DFT results

Formula  Space group  Case  Method  Remark  Result
Hf₀.₅Zr₀.₅O₂ (polar orthorhombic, No. 29) doped with La and Ta on 12.5% and 12.5% of the cation sites respectively  -  stress-free cell, one SQS of composition Hf₁₂Zr₁₂La₄Ta₄O₆₄, uniform +P to -P reversal, polar ↔ spacer layers  r²SCAN+rVV10  the polar phase is strongly distorted; the band's highest image may be no saddle  V/N_cation at the transition state 35.47 Å3; calculated band-gap energy (at the transition state) 4.23 eV
aqueous cleavage of the Si-F bond of Si(OSiH3)3-F (a cluster model of fluorinated SiO2) by OH⁻  -  3 additional explicit H₂O, etchant at 1 mol L⁻¹, associative reaction path  r²SCAN-D4/SMD//B3LYP-D4  this method missed its lab check; the change with temperature is unreliable; rough, as its top isn't a saddle  log10(k_Eyring/s⁻¹) per bond at 80 °C with 1 mol/L etchant 5.2
freestanding Hf₀.₅Zr₀.₅O₂ membrane with (100) faces and 6 cation layers, derived from the monoclinic P21/c polymorph  -  Hf and Zr on alternating planes, each surface covered with 1 HCl per 27 Å² cell  r²SCAN+rVV10  the same calculation in HSE06 missed its lab check; sensitive to the arrangement of H; the k-mesh can miss a band edge  IP (bulk VBM, higher-vacuum-level side) 8.71 eV; IE from the bulk valence band edge (lower-E_vac face) 8.68 eV
polar orthorhombic (Pca21) Hf0.5Zr0.5O2 with La on 12.5% of the cation sites and compensating vacancies on 3.12% of the O sites  -  stress-free, one quasi-random Hf14Zr14La4O62 cell, single domain, axis 1 the long one and 3 along the polarization as counted from fluorite  r²SCAN+rVV10  not checked against measurements  elastic stiffness C11 303 GPa; elastic stiffness C22 347 GPa; elastic stiffness C33 356 GPa; elastic stiffness C23 138 GPa; elastic stiffness C13 132 GPa; elastic stiffness C12 121 GPa
Hf₀.₅Zr₀.₅O₂:Lu (Pca2₁, 6.25% cation-site substitution, 1.56% of O sites vacant for charge balance)  -  (111) film, ε_xx = ε_yy = +2%, single SQS cell (Hf₁₅Zr₁₅Lu₂O₆₃)  LDA  not checked against measurements  direction-averaged clamped-strain static permittivity 25.5; low-frequency dielectric constant along the growth direction at constant strain 24.4; average high-frequency dielectric constant ε_∞ 5.24; static dielectric constant along the long a axis at fixed strain 21.2; ε_22(0), electronic plus ionic, at fixed strain 26.9; polar-axis (c) static dielectric constant, strain-clamped 28.2
Al-doped ferroelectric HfO₂ (Pca21, 6.25% cation substitution, 1.56% of O sites vacant for charge compensation) with dopants filling adjacent (001) cation planes one after another  -  Hf₃₀Al₂O₆₃ simulation cell under stress-free conditions, homogeneous 180° switching through the Pbcm structure with oxygen crossing the metal-atom planes  r²SCAN+rVV10  this method missed its lab check; real films switch at far lower fields  intrinsic coercive field for forward switching, from the steepest slope of the energy path 14.0 MV/cm; intrinsic coercive field from the maximum slope of the switching path, backward 14.0 MV/cm
organosilica glass (SiCOH) with Si:CH3 = 3:2 (model composition Si₂₇C₁₈O₄₅H₅₄)  -  one Ne atom, at the bottleneck in one periodic cell, closest contact 2.28 Å between Ne of the gas and H of the glass, opening centred 1.65 Å from the nearest atom of the undisturbed structure  PBE0-D3(BJ) on r²SCAN+rVV10 geometries  not checked against measurements; the glass is a bond-switching model; the top is approximate, as no saddle converged  gas permeation barrier, taken as the maximum insertion energy along the easiest path through the glass with respect to the free gas 0.07 eV; E_a for diffusion (highest transition state on the easiest route through the glass vs. the most stable site) 0.16 eV
W  Im-3m  interstitial sulfur atom at the 1/2⟨111⟩ screw dislocation, Burgers vector b = 1/2⟨111⟩, ξ = ⟨111⟩, linear defect density of 1 per 8.2 Å  PBEsol  -  d_NN(S) at the dislocation core 2.26 Å; Loewdin partial charge of the sulfur atom at the dislocation core 0.35 e; separation between the most favourable binding site and the centre of the dislocation core 1.4 Å; ΔV/V (Voronoi) of its most favorable site in the clean core 2.8 %
amorphous SiO2 with 4.1 OH per nm²  -  band of the bend of OH bonded to Si (mixed with the rock of CH3 bonded to N; 2 modes per cell) at the reacting site after the step O-H* + O-Hf(C5H5)(NMe2)2* → (O)2Hf(C5H5)(NMe2)* + HNMe2 (earlier: HfCp(NMe2)3 binds at O-H and loses NMe2 as HNMe2), 1.5 nm² cell  r²SCAN+rVV10  such values missed their lab check in r2SCAN+rVV10; one small patch, and a learned potential made the glass; the product may have lower forms  lowest harmonic frequency in the band 1137 1/cm; highest harmonic frequency in the band 1164 1/cm; harmonic vibrational frequency for an electric field normal to the surface 1140 1/cm; harmonic vibrational wavenumber for polarisation in the surface plane 1148 1/cm
tetragonal (P42/nmc) Hf0.5Zr0.5O2  -  clamped to the polar phase's (101) plane at -3% biaxial strain, in its own lowest orientation, one quasi-random Hf16Zr16O64 cell  PBEsol  not checked against measurements  min(a_pc, b_pc, c_pc) 4.883 Å; b_pc (a_pc ≤ b_pc ≤ c_pc) 5.098 Å; length of the longest pseudocubic cell edge 5.208 Å
Mo  Im-3m  Hf replacing Mo at the peak of the γ-surface path for a 1/2[11-1] displacement on (112)  RPBE on r²SCAN geometries  not checked against measurements  ΔE_seg (site adjacent to the fault plane, nearest position, negative = segregation favored) -0.175 eV
the reaction HCHO* → CH2* + O* on Si-terminated tetragonal MoSi2(112)  -  -  rev-vdW-DF2  this method missed its lab check; the surface itself rearranges  energy barrier for the surface reaction from the adsorbed initial state 0.86 eV; transition-state energy relative to the gas-phase reactant -0.93 eV
interstitial C at the metastable form of the coincidence interface of C54 TiSi2(001) with N-terminated TiN(111)  -  most stable site, one solute atom per 1.38 nm², matched at 7:19 surface cells, rotated by 4.2°, TiN strained by -3.1% and -3.6%, with a the shortest axis and c the longest  r2SCAN  an idealized interface, with no sites tried inside the TiN; the clean interface may be only metastable  nearest Si neighbor distance of the C solute 1.82 Å; nearest Ti neighbor distance of the C solute 2.37 Å; net atomic charge of the C solute (Bader) -2.63 e; carbon solute atomic volume from Voronoi analysis 10.6 Å3
AlN(10-10) with 1 ML OH atop surface Al and 1 ML H atop surface N (one per site)  -  band of the torsion of OH bonded to Al (6 modes per cell), 0.9 nm² surface cell  r²SCAN+rVV10  less sure, as it couples to atoms that were held  lowest harmonic frequency in the band 512 1/cm; highest harmonic frequency in the band 535 1/cm
gaseous SbH2Br⁻  -  doublet, anion of: bromodihydridoantimony  ωB97X-D3(BJ)  -  distance from the antimony centre to a ligand hydrogen atom 1.705 Å; Sb–Br distance 3.092 Å; smallest Br–Sb–H bond angle 86 deg; maximum Br-Sb-H angle 87 deg; angle H-Sb-H 92 deg
β-Si3N4(0001) with 6.0 NH2 and 6.0 NH per nm²  -  reaction N-SiH2(NEt2)* + H → N-SiH2* + HNEt2 (ligand's removal by a hydrogen atom; following N-H* + SiH2(NEt2)2 → N-SiH2(NEt2)* + HNEt2; the grafted Si is bonded to one NH of the surface), 1.50 nm² cell  r²SCAN+rVV10  not checked against measurements; includes a rearrangement after desorption; the saddle covers only part of the step  overall reaction barrier, maximum energy rise from any state to a subsequent state, including product desorption 0.42 eV